Formula & Space group & Case & Method & Remark & Result \\
\hline
Ca3In2P4 & No. 58 & point defect Na(i) & a hydrogen-like model (on r2SCAN's band mass) & a hydrogen-like estimate & E_C − E_D 0.01 eV; ionisation energy of the defect's deepest level with respect to the closer band edge 0.01 eV \\
Sc6Hf2WC8 & No. 162 & point defect He(i) & DFT (r2SCAN) & in a cell of 17 atoms & He binding energy (one added atom) -0.51 eV; excess volume of the cell with one added He atom over the pristine cell 1.0 Å^3 \\
La2PbBi & No. 63 & - & DFT (r2SCAN) & - & formation enthalpy -1.04 eV atom⁻¹ \\
SrCa16Cu31O63F & P1 & - & r2SCAN+U & - & net magnetization 0.00 μB per atom \\
DyTaO4 (dysprosium orthotantalate) & No. 13 & (010)-oriented surface, on: cation & DFT (r2SCAN) & - & H2O adsorption energy (ΔE_ads) at a cationic metal or metalloid center -1.04 eV; NH3 adsorption energy (ΔE_ads) at a cationic metal or metalloid center -0.99 eV; adsorption energy difference (H2O minus NH3) at a metal or metalloid cation site -0.05 eV \\
NbMo2O8 & No. 12 & - & r2SCAN+rVV10 & - & formation enthalpy -2.29 eV atom⁻¹ \\
LiNi4Co4Ga3O16 & P-4m2 & - & DFT (r2SCAN) & - & formation enthalpy -1.53 eV atom⁻¹ \\
Zn2InAsTe2 & No. 156 & - & r2SCAN+rVV10 & - & hydrogenic donor ionization energy E_D 7.0 meV; donor Bohr radius 85.5 Å; ε_static (point-charge screening) 12.0 \\
Ta3Sn2B4 & No. 71 & - & DFT (r2SCAN) & - & V/N 13.7 Å³/atom \\
Rb2Ti(IO3)6 & No. 148 & - & DFT (r2SCAN) & - & theoretical smallest valence-to-conduction band separation at the same k-point 3.16 eV \\
SbSiAs4Te3 & No. 147 & - & DFT (r2SCAN) & - & electronic contribution to the dielectric constant from r2SCAN 10.93 \\
CsAl3Si2F18 & No. 164 & - & DFT (r2SCAN) & - & net magnetization 0.00 μB per atom \\
Ba5Ru2O9I2 & R3m & - & r2SCAN+rVV10 & - & crystallographic density D_x 5.40 g/cc; decomposition energy (negative if stable) 7 meV per atom; cohesion energy 5.26 eV atom⁻¹ \\
Y2RuAl & No. 225 & (110)-oriented surface & DFT (r2SCAN) & - & vacuum work function 3.29 eV \\
Cd2OS & I-42d & - & hybrid DFT (HSE06) & - & theoretical smallest valence-to-conduction band separation at the same k-point 1.32 eV; theoretical band-gap energy (incl. SOC) 1.32 eV \\
NiWN2 & No. 194 & - & DFT (r2SCAN) & - & V/N 9.5 Å³/atom \\